DFT results

Calculations on a Co atom occupying an Al lattice site in CNAS (Ca3Al3Si2NbO14) (1-in-6 replacement) with PBEsol+DMFT yield a max. long-lived d moment (PM state) of 3.678 μB and a largest unscreened (instantaneous) d-shell local moment of 3.715 μB.
Calculations on orthorhombic TiNbMo4 (Cmmm, orthorhombic) with GGA-PBEsol yield a Debye temperature derived from elastic moduli of 443.2 K.
With EAM (force field), we obtain for Ti3MoCu2 (P4/mmm) (remark: doubtful: it relaxed to a cell whose proportions differ from the given one's by over 8%) a bulk elastic modulus of 127 GPa.
Calculations on orthorhombic YTiPd6 (Pmm2, orthorhombic) with GGA-PBEsol yield a DOS near E_F (about ±0.4 eV) of 0.497 states/eV per atom.
With HSEsol, we obtain for Y3CuZnAg (I4/mmm) a calculated VBM–CBM gap of 0.00 eV.
With MACE-MPA-0 (machine-learned potential), we obtain for CoCu2Al2 (I4mm) a bulk elastic modulus of 146 GPa.
Calculations on tetragonal Hf4NbN5 (I4/m, tetragonal) with GGA-PBEsol yield a DOS near E_F (about ±0.4 eV) of 0.279 states/eV per atom.
When undoped ZnSiAs2 (chalcopyrite, I-42d) is measured, the band gap is 1.7 eV (300 K, direct). Calculations on Ti substituting for Si in chalcopyrite ZnSiAs2 (I-42d) (25% Ti) with DD-r2SCANH yield a calculated widest gap in the density of states around E_F of 1.438 eV and a calculated HOMO-LUMO energy gap ΔE_HL of 1.438 eV.
Calculations on orthorhombic ordered In0.2Al0.8As0.2Sb0.4P0.4 (Imm2, orthorhombic) with r2SCAN meta-GGA yield a direction-averaged hole mass m_h (harmonic mean) of 0.317 m₀ and an enthalpy of mixing ΔH_mix from the Imm2 end members InAl4AsSb4 and InAl4AsP4 of 43.05 meV atom⁻¹.
With GGA-PBEsol, we obtain for orthorhombic KSnH (Ama2, orthorhombic) a lowest zone-centre optic mode frequency (negative when imaginary) of 42.21 cm-1.
With r2SCAN meta-GGA, we obtain for a neutral F self-interstitial in triclinic AlSeO4F (P-1, triclinic) (28 atoms per supercell) a cell spin magnetic moment of 1 μB and a maximum spin magnetic moment on a single atom of 0.589 μB.
Calculations on a Cd atom occupying an In lattice site in tetragonal Zr3Pd2In (P4/mmm, tetragonal) (1-in-4 replacement) with r2SCAN meta-GGA yield a DOS near E_F (about ±0.4 eV) of 0.887 states/eV per atom.
Calculations on the monoclinic Sn5Se5S(100) surface (C2/m, monoclinic) (film thickness 12.2 Å) with r2SCAN meta-GGA yield a work function of 5.27 eV.
With GGA-PBEsol, we obtain for the (11-20) surface of K4BeP2 (R-3m) (11.0 Å film) an E_vac − E_VBM of 2.68 eV.
Calculations on a Se atom occupying a Te lattice site in orthorhombic Fr2CdTe2 (Ibam, orthorhombic) (1-in-12 replacement) with HSE06 hybrid DFT yield an a of 8.117 Å, a cell length b of 15.66 Å, a c-axis length of 7.511 Å, an average bond length at the dopant site (2 nearest neighbors) of 2.703 Å and a lattice volume change on a per-atom basis of -1.261 %.
Calculations on neutral N at an interstitial site in hexagonal LaRh6Ge4 (P-6m2, hexagonal) (33-atom cell, μ_i = μ_i(pure element)) with rev-vdW-DF2 (remark: doubtful: it includes the strain energy of another functional's geometry) yield an energy of formation of 2.10 eV.